DFT results

* layer of Mo adatoms on the Si-terminated (10-11) surface of hexagonal MoSi2, slab cell with a surface area of 1.07 nm²: r2SCAN+rVV10//rev-vdW-DF2 (remark: not checked against measurements; the surface itself rearranges; lies above a mixture of thinner and denser layers in rev-vdW-DF2; may be far too high, as forms that rebuild the surface were set aside) average formation energy per adsorbate with respect to solid Mo, 7.5 adsorbates/nm² 0.83 eV, average formation energy per adsorbate with respect to solid Mo, 9.4 adsorbates/nm² 0.75 eV
* adlayer of NiCp on Ni-terminated δ-Ni2Si(100) (axes b < a < c), slab cell with a surface area of 1.57 nm²: r2SCAN+rVV10//rev-vdW-DF2 (remark: not checked against measurements) E_f per adsorbate at 5.7 nm⁻² (average, referenced to Ni(s), CH4(g) and H2(g)) 6.50 eV